Relaxed structures from a DFT study of these cases:
- a 2-atom Zn cluster on TiN(111), with a full layer of F in the places of the next N
- a single Zn adatom on TiN(111), with a full layer of F in the places of the next N
- a 3-atom Zn cluster on TiN(111), with a full layer of F in the places of the next N
- a 4-atom Zn cluster on TiN(111), with a full layer of F in the places of the next N
- a 5-atom Zn cluster on TiN(111), with a full layer of F in the places of the next N
- a 6-atom Zn cluster on TiN(111), with a full layer of F in the places of the next N

They can include metastable forms and reference structures, such as a clean host or a free molecule. Learned potentials proposed many of the starting structures, and made any amorphous part.

A slab (F12N36O12Ti48Zn6), relaxed in r2SCAN+rVV10 with the first 48 atoms held:
114
Lattice="10.3475 0 0 -5.1737 8.9612 0 0 0 27.9" pbc="T T F"
O 1.725 0 2
O 6.898 0 2
O -0.862 1.494 2
O 4.311 1.494 2
O 1.725 2.987 2
O 6.898 2.987 2
O -0.862 4.481 2
O 4.311 4.481 2
O -3.449 5.974 2
O 1.725 5.974 2
O -0.862 7.468 2
O 4.311 7.468 2
Ti 3.449 0 2.95
Ti 8.623 0 2.95
Ti 0.862 1.494 2.95
Ti 6.036 1.494 2.95
Ti -1.725 2.987 2.95
Ti 3.449 2.987 2.95
Ti 0.862 4.481 2.95
Ti 6.036 4.481 2.95
Ti -1.725 5.974 2.95
Ti 3.449 5.974 2.95
Ti -4.312 7.468 2.95
Ti 0.862 7.468 2.95
N 0 0 4.17
N 5.174 0 4.17
N 2.587 1.494 4.17
N 7.761 1.494 4.17
N 0 2.987 4.17
N 5.174 2.987 4.17
N -2.587 4.481 4.17
N 2.587 4.481 4.17
N 0 5.974 4.17
N 5.174 5.974 4.17
N -2.587 7.468 4.17
N 2.587 7.468 4.17
Ti 1.725 0 5.389
Ti 6.898 0 5.389
Ti -0.862 1.494 5.389
Ti 4.311 1.494 5.389
Ti 1.725 2.987 5.389
Ti 6.898 2.987 5.389
Ti -0.862 4.481 5.389
Ti 4.311 4.481 5.389
Ti -3.449 5.974 5.389
Ti 1.725 5.974 5.389
Ti -0.862 7.468 5.389
Ti 4.311 7.468 5.389
N 3.449 0 6.63
N 8.625 0.001 6.623
N 0.862 1.492 6.624
N 6.035 1.496 6.624
N -1.725 2.987 6.63
N 3.452 2.987 6.623
N 0.861 4.483 6.624
N 6.036 4.479 6.624
N -1.722 5.974 6.623
N 3.449 5.974 6.629
N -4.312 7.47 6.624
N 0.861 7.467 6.624
Ti 0 0 7.874
Ti 5.182 0.002 7.875
Ti 2.583 1.501 7.874
Ti 7.758 1.488 7.875
Ti 0.007 2.988 7.874
Ti 5.174 2.989 7.874
Ti -2.589 4.488 7.875
Ti 2.583 4.474 7.873
Ti 0.001 5.975 7.874
Ti 5.183 5.974 7.873
Ti -2.59 7.461 7.873
Ti 2.584 7.476 7.872
N 1.718 0.001 9.091
N 6.899 0.002 9.057
N -0.859 1.488 9.091
N 4.316 1.5 9.09
N 1.725 2.987 9.06
N 6.892 2.987 9.092
N -0.859 4.488 9.09
N 4.315 4.474 9.089
N -3.448 5.974 9.059
N 1.716 5.975 9.09
N -0.858 7.462 9.091
N 4.316 7.476 9.089
Ti 3.452 0.001 10.17
Ti 8.593 0.001 10.173
Ti 0.874 1.52 10.173
Ti 6.05 1.467 10.175
Ti -1.722 2.989 10.171
Ti 3.424 2.984 10.17
Ti 0.872 4.454 10.171
Ti 6.05 4.503 10.172
Ti -1.754 5.973 10.175
Ti 3.45 5.977 10.157
Ti -4.295 7.445 10.17
Ti 0.876 7.497 10.17
F 5.164 0.001 11.436
F 2.591 1.484 11.431
F 7.766 1.502 11.428
F -0.009 2.988 11.432
F 5.173 2.989 11.387
F 2.598 4.498 11.435
F 7.763 4.474 11.429
F 0.005 5.977 11.385
F 5.152 5.978 11.438
F 2.594 7.448 11.441
F -2.579 7.477 11.431
F 5.173 8.959 11.387
Zn 4.748 5.083 14.249
Zn 3.103 3.102 14.31
Zn 1.781 5.309 14.266
Zn 6.03 7.321 14.301
Zn 0.896 7.744 14.316
Zn 3.471 7.696 14.272

A slab (F12N36O12Ti48Zn6), relaxed in r2SCAN+rVV10 with the first 48 atoms held:
114
Lattice="10.3475 0 0 -5.1737 8.9612 0 0 0 27.9" pbc="T T F"
O 1.725 0 2
O 6.898 0 2
O -0.862 1.494 2
O 4.311 1.494 2
O 1.725 2.987 2
O 6.898 2.987 2
O -0.862 4.481 2
O 4.311 4.481 2
O -3.449 5.974 2
O 1.725 5.974 2
O -0.862 7.468 2
O 4.311 7.468 2
Ti 3.449 0 2.95
Ti 8.623 0 2.95
Ti 0.862 1.494 2.95
Ti 6.036 1.494 2.95
Ti -1.725 2.987 2.95
Ti 3.449 2.987 2.95
Ti 0.862 4.481 2.95
Ti 6.036 4.481 2.95
Ti -1.725 5.974 2.95
Ti 3.449 5.974 2.95
Ti -4.312 7.468 2.95
Ti 0.862 7.468 2.95
N 0 0 4.17
N 5.174 0 4.17
N 2.587 1.494 4.17
N 7.761 1.494 4.17
N 0 2.987 4.17
N 5.174 2.987 4.17
N -2.587 4.481 4.17
N 2.587 4.481 4.17
N 0 5.974 4.17
N 5.174 5.974 4.17
N -2.587 7.468 4.17
N 2.587 7.468 4.17
Ti 1.725 0 5.389
Ti 6.898 0 5.389
Ti -0.862 1.494 5.389
Ti 4.311 1.494 5.389
Ti 1.725 2.987 5.389
Ti 6.898 2.987 5.389
Ti -0.862 4.481 5.389
Ti 4.311 4.481 5.389
Ti -3.449 5.974 5.389
Ti 1.725 5.974 5.389
Ti -0.862 7.468 5.389
Ti 4.311 7.468 5.389
N 3.449 0.002 6.623
N 8.623 0.001 6.623
N 0.863 1.495 6.624
N 6.037 1.495 6.625
N -1.724 2.989 6.623
N 3.449 2.989 6.623
N 0.863 4.482 6.625
N 6.037 4.482 6.624
N -1.724 5.974 6.623
N 3.449 5.976 6.624
N -4.311 7.469 6.625
N 0.864 7.469 6.624
Ti -0.002 0.002 7.872
Ti 5.173 -0.001 7.871
Ti 2.588 1.496 7.871
Ti 7.764 1.494 7.873
Ti -0.001 2.987 7.872
Ti 5.173 2.99 7.871
Ti -2.586 4.482 7.873
Ti 2.59 4.481 7.873
Ti -0.002 5.977 7.872
Ti 5.172 5.974 7.873
Ti -2.584 7.468 7.87
Ti 2.589 7.469 7.872
N 1.725 0.002 9.085
N 6.901 0 9.085
N -0.864 1.494 9.076
N 4.31 1.496 9.081
N 1.727 2.987 9.085
N 6.901 2.99 9.086
N -0.864 4.481 9.082
N 4.312 4.482 9.076
N -3.447 5.973 9.086
N 1.727 5.976 9.087
N -0.862 7.467 9.073
N 4.309 7.469 9.082
Ti 8.63 0.006 10.171
Ti 0.85 1.497 10.168
Ti 6.035 1.496 10.167
Ti -1.717 2.983 10.172
Ti 3.457 2.996 10.168
Ti 0.859 4.48 10.171
Ti 6.027 4.482 10.171
Ti -1.717 5.979 10.168
Ti 3.457 5.97 10.172
Ti 0.855 7.468 10.167
Ti 6.031 7.467 10.167
Ti -1.717 8.956 10.158
F 0.007 0 11.423
F 5.168 0.004 11.429
F 2.591 1.487 11.412
F 7.757 1.495 11.418
F 0.004 2.99 11.426
F 5.176 2.984 11.423
F -2.586 4.484 11.408
F 2.585 4.481 11.419
F 0.001 5.978 11.422
F 5.178 5.979 11.425
F -2.584 7.478 11.423
F 2.585 7.47 11.409
Zn 6.429 0.001 14.281
Zn 4.304 1.468 14.257
Zn 1.967 2.563 14.274
Zn -3.189 6.389 14.277
Zn -0.853 7.478 14.257
Zn -3.429 8.955 14.257

A slab (F12N36O12Ti48Zn6), relaxed in r2SCAN+rVV10 with the first 48 atoms held:
114
Lattice="10.3475 0 0 -5.1737 8.9612 0 0 0 27.9" pbc="T T F"
O 1.725 0 2
O 6.898 0 2
O -0.862 1.494 2
O 4.311 1.494 2
O 1.725 2.987 2
O 6.898 2.987 2
O -0.862 4.481 2
O 4.311 4.481 2
O -3.449 5.974 2
O 1.725 5.974 2
O -0.862 7.468 2
O 4.311 7.468 2
Ti 3.449 0 2.95
Ti 8.623 0 2.95
Ti 0.862 1.494 2.95
Ti 6.036 1.494 2.95
Ti -1.725 2.987 2.95
Ti 3.449 2.987 2.95
Ti 0.862 4.481 2.95
Ti 6.036 4.481 2.95
Ti -1.725 5.974 2.95
Ti 3.449 5.974 2.95
Ti -4.312 7.468 2.95
Ti 0.862 7.468 2.95
N 0 0 4.17
N 5.174 0 4.17
N 2.587 1.494 4.17
N 7.761 1.494 4.17
N 0 2.987 4.17
N 5.174 2.987 4.17
N -2.587 4.481 4.17
N 2.587 4.481 4.17
N 0 5.974 4.17
N 5.174 5.974 4.17
N -2.587 7.468 4.17
N 2.587 7.468 4.17
Ti 1.725 0 5.389
Ti 6.898 0 5.389
Ti -0.862 1.494 5.389
Ti 4.311 1.494 5.389
Ti 1.725 2.987 5.389
Ti 6.898 2.987 5.389
Ti -0.862 4.481 5.389
Ti 4.311 4.481 5.389
Ti -3.449 5.974 5.389
Ti 1.725 5.974 5.389
Ti -0.862 7.468 5.389
Ti 4.311 7.468 5.389
N 3.45 0.002 6.629
N 8.625 0.001 6.623
N 0.863 1.493 6.622
N 6.036 1.497 6.625
N -1.724 2.989 6.629
N 3.451 2.987 6.623
N 0.862 4.484 6.625
N 6.036 4.481 6.622
N -1.722 5.974 6.623
N 3.45 5.976 6.63
N -4.313 7.47 6.625
N 0.862 7.467 6.622
Ti 0.001 0.006 7.872
Ti 2.582 1.502 7.875
Ti 7.76 1.488 7.874
Ti 0.008 2.984 7.871
Ti 5.174 2.993 7.87
Ti -2.592 4.488 7.873
Ti 2.586 4.475 7.872
Ti 0 5.98 7.874
Ti 5.181 5.971 7.876
Ti -2.588 7.461 7.87
Ti 2.582 7.476 7.871
Ti 0.008 8.959 7.872
N 1.718 0.004 9.092
N 6.9 0 9.058
N -0.858 1.489 9.082
N 4.313 1.5 9.097
N 1.726 2.984 9.058
N 6.893 2.991 9.092
N -0.86 4.489 9.097
N 4.316 4.476 9.083
N 1.719 5.977 9.092
N 6.897 5.972 9.058
N -0.857 7.462 9.082
N 4.314 7.474 9.096
Ti 8.597 0.011 10.172
Ti 0.865 1.521 10.173
Ti 6.054 1.472 10.17
Ti -1.719 2.978 10.17
Ti 3.424 3.002 10.172
Ti 0.884 4.452 10.172
Ti 6.041 4.506 10.173
Ti -1.757 5.99 10.172
Ti 3.45 5.964 10.171
Ti -4.289 7.444 10.174
Ti 0.873 7.496 10.169
Ti -1.725 8.946 10.167
F 0.001 0 11.389
F 5.164 0.006 11.439
F 2.593 1.488 11.419
F 7.765 1.504 11.441
F -0.009 2.991 11.436
F 5.175 2.986 11.392
F -2.583 4.474 11.422
F 2.594 4.49 11.445
F 0.001 5.977 11.371
F 5.165 5.98 11.434
F -2.584 7.481 11.447
F 2.594 7.464 11.424
Zn 3.71 0.706 14.327
Zn 6.496 0.751 14.315
Zn -1.287 5.186 14.403
Zn 1.316 5.24 14.411
Zn -0.034 7.469 14.486
Zn -0.008 5.925 16.524

A slab (F12N36O12Ti48Zn6), relaxed in r2SCAN+rVV10 with the first 48 atoms held:
114
Lattice="10.3475 0 0 -5.1737 8.9612 0 0 0 27.9" pbc="T T F"
O 1.725 0 2
O 6.898 0 2
O -0.862 1.494 2
O 4.311 1.494 2
O 1.725 2.987 2
O 6.898 2.987 2
O -0.862 4.481 2
O 4.311 4.481 2
O -3.449 5.974 2
O 1.725 5.974 2
O -0.862 7.468 2
O 4.311 7.468 2
Ti 3.449 0 2.95
Ti 8.623 0 2.95
Ti 0.862 1.494 2.95
Ti 6.036 1.494 2.95
Ti -1.725 2.987 2.95
Ti 3.449 2.987 2.95
Ti 0.862 4.481 2.95
Ti 6.036 4.481 2.95
Ti -1.725 5.974 2.95
Ti 3.449 5.974 2.95
Ti -4.312 7.468 2.95
Ti 0.862 7.468 2.95
N 0 0 4.17
N 5.174 0 4.17
N 2.587 1.494 4.17
N 7.761 1.494 4.17
N 0 2.987 4.17
N 5.174 2.987 4.17
N -2.587 4.481 4.17
N 2.587 4.481 4.17
N 0 5.974 4.17
N 5.174 5.974 4.17
N -2.587 7.468 4.17
N 2.587 7.468 4.17
Ti 1.725 0 5.389
Ti 6.898 0 5.389
Ti -0.862 1.494 5.389
Ti 4.311 1.494 5.389
Ti 1.725 2.987 5.389
Ti 6.898 2.987 5.389
Ti -0.862 4.481 5.389
Ti 4.311 4.481 5.389
Ti -3.449 5.974 5.389
Ti 1.725 5.974 5.389
Ti -0.862 7.468 5.389
Ti 4.311 7.468 5.389
N 3.449 0 6.625
N 8.623 0 6.624
N 0.863 1.492 6.625
N 6.036 1.493 6.626
N 3.449 2.986 6.623
N 8.622 2.987 6.625
N 0.862 4.481 6.626
N 6.036 4.48 6.625
N -1.725 5.973 6.623
N 3.448 5.974 6.625
N -4.312 7.468 6.626
N 0.863 7.467 6.625
Ti 10.345 0.001 7.877
Ti 2.586 1.494 7.876
Ti 7.763 1.491 7.877
Ti -0.001 2.985 7.872
Ti 5.172 2.988 7.873
Ti -2.587 4.481 7.876
Ti 2.588 4.479 7.877
Ti -0.002 5.975 7.876
Ti 5.174 5.972 7.877
Ti -2.586 7.466 7.873
Ti 2.586 7.468 7.873
Ti -0.001 8.96 7.877
N 1.725 0.001 9.088
N 6.9 -0.001 9.081
N 4.31 1.491 9.083
N 9.485 1.492 9.074
N 1.728 2.983 9.081
N 6.899 2.988 9.088
N -0.867 4.482 9.083
N 4.31 4.479 9.075
N 1.724 5.975 9.088
N 6.897 5.971 9.08
N -0.862 7.466 9.075
N 4.31 7.47 9.083
Ti 8.624 0.006 10.171
Ti 0.852 1.499 10.17
Ti 6.034 1.489 10.171
Ti -1.715 2.978 10.169
Ti 3.456 2.989 10.167
Ti 0.859 4.47 10.163
Ti 6.024 4.484 10.171
Ti -1.729 5.983 10.167
Ti 3.459 5.972 10.168
Ti 0.857 7.476 10.168
Ti 6.036 7.462 10.171
Ti -1.718 8.951 10.171
F 5.174 0.002 11.43
F 2.584 1.491 11.41
F 7.759 1.495 11.422
F 0 2.987 11.439
F 5.175 2.985 11.423
F 2.589 4.475 11.413
F 7.761 4.476 11.409
F -0.006 5.973 11.41
F 5.174 5.976 11.43
F -2.589 7.468 11.426
F 2.589 7.47 11.412
F -5.172 8.959 11.419
Zn 0.79 4.39 14.148
Zn 3.165 5.623 14.425
Zn 0.628 7.088 14.437
Zn 3.007 2.965 14.502
Zn -1.559 5.578 14.465
Zn 1.421 5.504 16.389

A slab (F12N36O12Ti48Zn6), relaxed in RPBE with the first 48 atoms held:
114
Lattice="10.3475 0 0 -5.1737 8.9612 0 0 0 27.9" pbc="T T F"
O 1.725 0 2
O 6.898 0 2
O -0.862 1.494 2
O 4.311 1.494 2
O 1.725 2.987 2
O 6.898 2.987 2
O -0.862 4.481 2
O 4.311 4.481 2
O -3.449 5.974 2
O 1.725 5.974 2
O -0.862 7.468 2
O 4.311 7.468 2
Ti 3.449 0 2.95
Ti 8.623 0 2.95
Ti 0.862 1.494 2.95
Ti 6.036 1.494 2.95
Ti -1.725 2.987 2.95
Ti 3.449 2.987 2.95
Ti 0.862 4.481 2.95
Ti 6.036 4.481 2.95
Ti -1.725 5.974 2.95
Ti 3.449 5.974 2.95
Ti -4.312 7.468 2.95
Ti 0.862 7.468 2.95
N 0 0 4.17
N 5.174 0 4.17
N 2.587 1.494 4.17
N 7.761 1.494 4.17
N 0 2.987 4.17
N 5.174 2.987 4.17
N -2.587 4.481 4.17
N 2.587 4.481 4.17
N 0 5.974 4.17
N 5.174 5.974 4.17
N -2.587 7.468 4.17
N 2.587 7.468 4.17
Ti 1.725 0 5.389
Ti 6.898 0 5.389
Ti -0.862 1.494 5.389
Ti 4.311 1.494 5.389
Ti 1.725 2.987 5.389
Ti 6.898 2.987 5.389
Ti -0.862 4.481 5.389
Ti 4.311 4.481 5.389
Ti -3.449 5.974 5.389
Ti 1.725 5.974 5.389
Ti -0.862 7.468 5.389
Ti 4.311 7.468 5.389
N 3.449 0 6.659
N 8.622 0 6.658
N 0.863 1.493 6.659
N 6.036 1.494 6.661
N -1.725 2.987 6.659
N 3.449 2.987 6.659
N 0.863 4.481 6.661
N 6.037 4.481 6.659
N -1.725 5.974 6.658
N 3.449 5.974 6.659
N -4.311 7.468 6.661
N 0.863 7.467 6.659
Ti 10.345 0.002 7.925
Ti 2.588 1.494 7.926
Ti 7.763 1.493 7.926
Ti -0.002 2.986 7.924
Ti 5.172 2.989 7.924
Ti -2.586 4.481 7.926
Ti 2.59 4.48 7.925
Ti -0.002 5.976 7.925
Ti 5.172 5.973 7.925
Ti -2.584 7.467 7.924
Ti 2.588 7.468 7.925
Ti -0.002 8.96 7.924
N 1.726 0.001 9.164
N -0.863 1.493 9.151
N 4.309 1.494 9.159
N 1.726 2.986 9.163
N 6.9 2.988 9.164
N -0.864 4.481 9.16
N 4.311 4.481 9.151
N -3.448 5.973 9.162
N 1.726 5.975 9.165
N -0.863 7.467 9.151
N 4.309 7.468 9.16
N 1.726 8.96 9.162
Ti 8.629 0.006 10.269
Ti 0.851 1.495 10.268
Ti 6.033 1.492 10.268
Ti -1.716 2.981 10.27
Ti 3.455 2.994 10.269
Ti 0.859 4.479 10.269
Ti 6.025 4.481 10.269
Ti -1.719 5.981 10.269
Ti 3.457 5.968 10.27
Ti 0.852 7.469 10.268
Ti 6.033 7.466 10.268
Ti -1.717 8.955 10.268
F 5.174 0.001 11.585
F 2.587 1.492 11.567
F 7.757 1.493 11.576
F 0.002 2.988 11.583
F 5.174 2.984 11.581
F -2.587 4.481 11.564
F 2.584 4.48 11.576
F 0.001 5.974 11.58
F 5.176 5.976 11.582
F -2.589 7.469 11.579
F 2.585 7.468 11.565
F -5.171 8.959 11.58
Zn 6.722 0.002 15.81
Zn 4.39 1.614 15.778
Zn 1.822 2.815 15.808
Zn -3.339 6.126 15.807
Zn -0.777 7.341 15.777
Zn -3.583 8.951 15.778

A slab (F12N36O12Ti48Zn6), relaxed in PBEsol with the first 48 atoms held:
114
Lattice="10.3475 0 0 -5.1737 8.9612 0 0 0 27.9" pbc="T T F"
O 1.725 0 2
O 6.898 0 2
O -0.862 1.494 2
O 4.311 1.494 2
O 1.725 2.987 2
O 6.898 2.987 2
O -0.862 4.481 2
O 4.311 4.481 2
O -3.449 5.974 2
O 1.725 5.974 2
O -0.862 7.468 2
O 4.311 7.468 2
Ti 3.449 0 2.95
Ti 8.623 0 2.95
Ti 0.862 1.494 2.95
Ti 6.036 1.494 2.95
Ti -1.725 2.987 2.95
Ti 3.449 2.987 2.95
Ti 0.862 4.481 2.95
Ti 6.036 4.481 2.95
Ti -1.725 5.974 2.95
Ti 3.449 5.974 2.95
Ti -4.312 7.468 2.95
Ti 0.862 7.468 2.95
N 0 0 4.17
N 5.174 0 4.17
N 2.587 1.494 4.17
N 7.761 1.494 4.17
N 0 2.987 4.17
N 5.174 2.987 4.17
N -2.587 4.481 4.17
N 2.587 4.481 4.17
N 0 5.974 4.17
N 5.174 5.974 4.17
N -2.587 7.468 4.17
N 2.587 7.468 4.17
Ti 1.725 0 5.389
Ti 6.898 0 5.389
Ti -0.862 1.494 5.389
Ti 4.311 1.494 5.389
Ti 1.725 2.987 5.389
Ti 6.898 2.987 5.389
Ti -0.862 4.481 5.389
Ti 4.311 4.481 5.389
Ti -3.449 5.974 5.389
Ti 1.725 5.974 5.389
Ti -0.862 7.468 5.389
Ti 4.311 7.468 5.389
N 3.449 0.001 6.611
N 8.623 0 6.611
N 0.863 1.494 6.612
N 6.037 1.494 6.613
N -1.725 2.988 6.612
N 3.449 2.988 6.611
N 0.863 4.482 6.613
N 6.037 4.481 6.612
N -1.725 5.974 6.611
N 3.449 5.975 6.612
N -4.311 7.468 6.613
N 0.864 7.468 6.612
Ti -0.001 0.002 7.849
Ti 2.588 1.495 7.848
Ti 7.764 1.494 7.849
Ti -0.001 2.987 7.848
Ti 5.172 2.989 7.848
Ti -2.586 4.481 7.849
Ti 2.589 4.481 7.849
Ti -0.002 5.977 7.849
Ti 5.172 5.973 7.849
Ti -2.584 7.468 7.847
Ti 2.589 7.469 7.848
Ti -0.001 8.96 7.848
N -0.863 1.494 9.044
N 4.31 1.495 9.05
N 4.311 4.482 9.044
N -0.862 7.467 9.043
N 1.725 0.002 9.054
N 6.9 0 9.053
N 1.726 2.987 9.053
N 6.9 2.989 9.054
N -0.864 4.481 9.05
N -3.448 5.973 9.054
N 1.726 5.976 9.055
N 4.31 7.469 9.05
Ti 8.629 0.005 10.126
Ti 0.851 1.496 10.123
Ti 6.035 1.495 10.123
Ti -1.717 2.983 10.127
Ti 3.456 2.995 10.124
Ti 0.859 4.48 10.126
Ti 6.027 4.481 10.126
Ti -1.718 5.978 10.123
Ti 3.456 5.97 10.127
Ti 0.855 7.468 10.123
Ti 6.031 7.467 10.123
Ti -1.718 8.956 10.116
F 0.007 0 11.383
F 5.168 0.002 11.391
F 2.591 1.488 11.377
F 7.758 1.494 11.379
F 0.004 2.989 11.385
F 5.174 2.984 11.383
F -2.587 4.483 11.37
F 2.585 4.481 11.379
F 0 5.978 11.382
F 5.177 5.977 11.384
F -2.584 7.476 11.386
F 2.586 7.47 11.37
Zn 6.428 0.002 14.374
Zn 4.302 1.465 14.356
Zn 1.967 2.563 14.364
Zn -3.191 6.388 14.368
Zn -0.857 7.481 14.355
Zn -3.426 8.955 14.355

A slab (F12N36O12Ti48Zn6), relaxed in RPBE with the first 48 atoms held:
114
Lattice="10.3475 0 0 -5.1737 8.9612 0 0 0 27.9" pbc="T T F"
O 1.725 0 2
O 6.898 0 2
O -0.862 1.494 2
O 4.311 1.494 2
O 1.725 2.987 2
O 6.898 2.987 2
O -0.862 4.481 2
O 4.311 4.481 2
O -3.449 5.974 2
O 1.725 5.974 2
O -0.862 7.468 2
O 4.311 7.468 2
Ti 3.449 0 2.95
Ti 8.623 0 2.95
Ti 0.862 1.494 2.95
Ti 6.036 1.494 2.95
Ti -1.725 2.987 2.95
Ti 3.449 2.987 2.95
Ti 0.862 4.481 2.95
Ti 6.036 4.481 2.95
Ti -1.725 5.974 2.95
Ti 3.449 5.974 2.95
Ti -4.312 7.468 2.95
Ti 0.862 7.468 2.95
N 0 0 4.17
N 5.174 0 4.17
N 2.587 1.494 4.17
N 7.761 1.494 4.17
N 0 2.987 4.17
N 5.174 2.987 4.17
N -2.587 4.481 4.17
N 2.587 4.481 4.17
N 0 5.974 4.17
N 5.174 5.974 4.17
N -2.587 7.468 4.17
N 2.587 7.468 4.17
Ti 1.725 0 5.389
Ti 6.898 0 5.389
Ti -0.862 1.494 5.389
Ti 4.311 1.494 5.389
Ti 1.725 2.987 5.389
Ti 6.898 2.987 5.389
Ti -0.862 4.481 5.389
Ti 4.311 4.481 5.389
Ti -3.449 5.974 5.389
Ti 1.725 5.974 5.389
Ti -0.862 7.468 5.389
Ti 4.311 7.468 5.389
N 3.449 0 6.664
N 8.624 0 6.658
N 0.862 1.492 6.657
N 6.035 1.495 6.659
N -1.725 2.988 6.664
N 3.451 2.987 6.658
N 0.861 4.482 6.659
N 6.035 4.479 6.657
N -1.723 5.974 6.658
N 3.449 5.975 6.664
N -4.313 7.469 6.659
N 0.862 7.466 6.657
Ti -0.001 0.003 7.926
Ti 2.582 1.5 7.927
Ti 7.759 1.487 7.925
Ti 0.007 2.985 7.922
Ti 5.173 2.99 7.925
Ti 2.585 4.474 7.923
Ti 7.756 4.487 7.925
Ti -0.001 5.977 7.928
Ti 5.181 5.972 7.926
Ti -2.589 7.461 7.922
Ti 2.582 7.474 7.923
Ti 0.007 8.959 7.924
N 1.725 2.986 9.132
N -3.449 5.973 9.132
N 1.725 8.96 9.132
N 1.719 0.002 9.17
N -0.859 1.488 9.163
N 4.313 1.499 9.173
N 6.893 2.988 9.171
N -0.86 4.486 9.174
N 4.315 4.476 9.163
N 1.719 5.975 9.171
N -0.859 7.462 9.163
N 4.314 7.473 9.174
Ti 8.592 0.008 10.271
Ti 0.87 1.523 10.272
Ti 6.054 1.466 10.271
Ti 3.419 2.997 10.271
Ti 8.626 2.979 10.269
Ti 0.881 4.452 10.272
Ti 6.046 4.508 10.272
Ti -1.756 5.984 10.272
Ti 3.45 5.966 10.269
Ti -4.291 7.441 10.272
Ti 0.872 7.497 10.271
Ti -1.723 8.952 10.269
F 0 -0.001 11.539
F 5.174 2.986 11.54
F 0 5.975 11.537
F 5.166 0.003 11.591
F 2.592 1.486 11.578
F 7.762 1.501 11.593
F -0.008 2.989 11.59
F -2.583 4.475 11.579
F 2.59 4.489 11.595
F 5.166 5.976 11.588
F -2.584 7.476 11.595
F 2.591 7.462 11.58
Zn 3.512 0.9 15.721
Zn 6.622 0.954 15.721
Zn -1.427 5.068 15.932
Zn 1.369 5.112 15.925
Zn -0.065 7.493 16.08
Zn -0.033 5.79 18.223

A slab (F12N36O12Ti48Zn6), relaxed in PBEsol with the first 48 atoms held:
114
Lattice="10.3475 0 0 -5.1737 8.9612 0 0 0 27.9" pbc="T T F"
O 1.725 0 2
O 6.898 0 2
O -0.862 1.494 2
O 4.311 1.494 2
O 1.725 2.987 2
O 6.898 2.987 2
O -0.862 4.481 2
O 4.311 4.481 2
O -3.449 5.974 2
O 1.725 5.974 2
O -0.862 7.468 2
O 4.311 7.468 2
Ti 3.449 0 2.95
Ti 8.623 0 2.95
Ti 0.862 1.494 2.95
Ti 6.036 1.494 2.95
Ti -1.725 2.987 2.95
Ti 3.449 2.987 2.95
Ti 0.862 4.481 2.95
Ti 6.036 4.481 2.95
Ti -1.725 5.974 2.95
Ti 3.449 5.974 2.95
Ti -4.312 7.468 2.95
Ti 0.862 7.468 2.95
N 0 0 4.17
N 5.174 0 4.17
N 2.587 1.494 4.17
N 7.761 1.494 4.17
N 0 2.987 4.17
N 5.174 2.987 4.17
N -2.587 4.481 4.17
N 2.587 4.481 4.17
N 0 5.974 4.17
N 5.174 5.974 4.17
N -2.587 7.468 4.17
N 2.587 7.468 4.17
Ti 1.725 0 5.389
Ti 6.898 0 5.389
Ti -0.862 1.494 5.389
Ti 4.311 1.494 5.389
Ti 1.725 2.987 5.389
Ti 6.898 2.987 5.389
Ti -0.862 4.481 5.389
Ti 4.311 4.481 5.389
Ti -3.449 5.974 5.389
Ti 1.725 5.974 5.389
Ti -0.862 7.468 5.389
Ti 4.311 7.468 5.389
N 3.449 0 6.615
N 8.624 0 6.612
N 0.862 1.492 6.611
N 6.035 1.494 6.612
N -1.725 2.987 6.615
N 3.45 2.987 6.612
N 0.861 4.482 6.612
N 6.036 4.48 6.611
N -1.723 5.973 6.612
N 3.449 5.974 6.615
N -4.313 7.469 6.612
N 0.862 7.466 6.611
Ti 0 0.001 7.85
Ti 0.005 2.986 7.849
Ti 5.173 2.989 7.849
Ti -2.588 7.463 7.848
Ti 2.583 7.472 7.849
Ti 0.005 8.96 7.85
Ti 2.584 1.498 7.852
Ti 7.759 1.489 7.852
Ti 2.585 4.476 7.85
Ti 7.757 4.485 7.85
Ti 0 5.976 7.852
Ti 5.178 5.973 7.852
N 6.899 0 9.037
N 1.725 2.986 9.037
N -3.449 5.973 9.037
N 1.721 0.001 9.056
N -0.861 1.491 9.052
N 4.312 1.496 9.058
N 6.895 2.987 9.056
N -0.861 4.484 9.058
N 4.313 4.478 9.052
N 1.721 5.975 9.056
N -0.86 7.464 9.052
N 4.313 7.47 9.058
Ti 8.607 0.003 10.125
Ti 0.866 1.51 10.126
Ti 6.046 1.48 10.125
Ti -1.722 2.983 10.125
Ti 3.433 2.993 10.126
Ti 0.873 4.464 10.127
Ti 6.041 4.495 10.126
Ti -1.743 5.98 10.127
Ti 3.449 5.97 10.124
Ti -4.3 7.453 10.125
Ti 0.869 7.483 10.126
Ti -1.725 8.954 10.123
F 5.17 0.001 11.391
F 2.589 1.49 11.381
F 7.761 1.495 11.389
F -0.004 2.986 11.386
F 5.173 2.986 11.362
F 2.589 4.484 11.389
F 7.761 4.478 11.381
F 0 5.975 11.356
F 5.17 5.975 11.384
F -2.586 7.472 11.39
F 2.589 7.466 11.382
F -5.174 8.96 11.36
Zn 3.699 0.696 14.59
Zn 6.492 0.729 14.586
Zn -1.323 5.175 14.794
Zn 1.288 5.216 14.797
Zn -0.053 7.455 14.917
Zn -0.03 5.859 16.928
